Simulation summary

1. tetragonal Ba4 Ga2 Ge1 Ir4 Si1 (I4mm, no. 107): PET-OMat-S (machine-learned potential) (remark: without LO-TO splitting) maximum zone-center phonon frequency (no LO-TO splitting) 373 1/cm
2. ZrV3C2N2 (P-6m2): PET-OMat-S (machine-learned potential) (remark: without LO-TO splitting) maximum zone-center phonon frequency (no LO-TO splitting) 653 1/cm
3. tetragonal Al2 Ti1 W2 (P4/mbm, no. 127): HSE06 (remark: without LO-TO splitting) maximum zone-center phonon frequency (no LO-TO splitting) 534 1/cm
4. tetragonal Cr1 Fe2 Pt1 (I-4m2, no. 119): SevenNet-l3i5 (machine-learned potential) (remark: without LO-TO splitting) maximum zone-center phonon frequency (no LO-TO splitting) 251 1/cm
5. hexagonal trilithium nitride (P6/mmm, no. 191), +1% equibiaxial strain in (0001): r2SCAN (remark: without LO-TO splitting) maximum zone-center phonon frequency (no LO-TO splitting) 686 1/cm
6. trigonal Hg2 S5 Se1 Zn4 (P3m1, no. 156): PET-OMat-S (machine-learned potential) (remark: without LO-TO splitting) maximum zone-center phonon frequency (no LO-TO splitting) 322 1/cm
7. orthorhombic Ag2 Al1 Cu4 (Imm2, no. 44): PET-OMAD-S (machine-learned potential) (remark: without LO-TO splitting) maximum zone-center phonon frequency (no LO-TO splitting) 273 1/cm
8. trigonal Nb2 S2 Se4 W1 (P3m1, no. 156): GFN1-xTB (tight binding) (remark: without LO-TO splitting) maximum zone-center phonon frequency (no LO-TO splitting) 431 1/cm
9. cubic B12 Nb1 (Fm-3m, no. 225): PET-OMat-S (machine-learned potential) (remark: without LO-TO splitting) maximum zone-center phonon frequency (no LO-TO splitting) 1135 1/cm
10. tetragonal B1 C2 Sc2 (I4/mmm, no. 139), +1.5% equibiaxial strain in (001): MACE-MPA-0 (machine-learned potential) (remark: without LO-TO splitting) maximum zone-center phonon frequency (no LO-TO splitting) 1326 1/cm
11. monoclinic Ag2 Au6 Mn1 (C2/m, no. 12): PET-OMat-S (machine-learned potential) (remark: without LO-TO splitting) maximum zone-center phonon frequency (no LO-TO splitting) 149 1/cm
12. monoclinic strontium superoxide (C2/c, no. 15): SevenNet-l3i5 (machine-learned potential) (remark: without LO-TO splitting) maximum zone-center phonon frequency (no LO-TO splitting) 1126 1/cm
13. tetragonal Co2 Ge1 Ni2 Si1 (P4mm, no. 99): MACE-MPA-0 (machine-learned potential) (remark: without LO-TO splitting) maximum zone-center phonon frequency (no LO-TO splitting) 387 1/cm
14. tetragonal In1 Lu1 Sn2 (P4/nmm, no. 129): PET-OMAD-S (machine-learned potential) (remark: without LO-TO splitting) maximum zone-center phonon frequency (no LO-TO splitting) 140 1/cm
15. Fr3RbAg4 (Pmmm): PBEsol (remark: without LO-TO splitting) maximum zone-center phonon frequency (no LO-TO splitting) 72 1/cm
16. tetragonal Al5 Co1 Ti2 (P4/mmm, no. 123): PBEsol (remark: without LO-TO splitting) maximum zone-center phonon frequency (no LO-TO splitting) 394 1/cm
17. Sc2Ir2Al (Immm): PET-OMat-S (machine-learned potential) (remark: without LO-TO splitting) maximum zone-center phonon frequency (no LO-TO splitting) 383 1/cm
18. Fe3Cu2 (R-3m): MACE-MPA-0 (machine-learned potential) (remark: not the ground state; without LO-TO splitting) maximum zone-center phonon frequency (no LO-TO splitting) 206 1/cm
19. rhombohedral La1 Se1 Te1 Tl1 (R3m, no. 160): BLYP (remark: without LO-TO splitting) maximum zone-center phonon frequency (no LO-TO splitting) 133 1/cm
20. tetragonal Al3 K2 (I4/mmm, no. 139): PET-OMat-S (machine-learned potential) (remark: without LO-TO splitting) maximum zone-center phonon frequency (no LO-TO splitting) 425 1/cm
21. rhombohedral Mn2 Ni3 (R-3m, no. 166): MEAM (force field) (remark: without LO-TO splitting) maximum zone-center phonon frequency (no LO-TO splitting) 287 1/cm
22. VAu5Ag2 (I4/mmm): SevenNet-0 (machine-learned potential) (remark: without LO-TO splitting) maximum zone-center phonon frequency (no LO-TO splitting) 125 1/cm
23. tetragonal Ag1 Au4 Sn3 Sr2 (P-4m2, no. 115): PET-OMat-S (machine-learned potential) (remark: without LO-TO splitting) maximum zone-center phonon frequency (no LO-TO splitting) 172 1/cm
24. Nb8Fe (Fmmm): MEAM (force field) (remark: without LO-TO splitting) maximum zone-center phonon frequency (no LO-TO splitting) 184 1/cm